First-principles data

Q: What does HSE06 on r2SCAN geometries give for an In atom (bonded to 5 O; 3.72 Å from the defect) at interstitial H (charge -1; as H on metal; nearest metals Ga at 1.7 Å, Zn at 1.8 Å, Ga at 2.9 Å, Zn at 2.9 Å and Ga at 3.2 Å) in InGaZnO4 with an amorphous structure (remark: such values missed their lab check, which had only other elements; a learned potential made the glass; usually not the lowest form at this charge)?
A: The ¹¹⁵In NQCC (C_Q) is 206 MHz.